crystal	symmetry	theory	work function [eV]
orthorhombic NZnZr$_{2}$ (001)	Cmcm	DFT-PBEsol	3.54
cubic GaIrNb$_{6}$ (111)	Pm$\bar{3}$	DFT-r2SCAN	3.87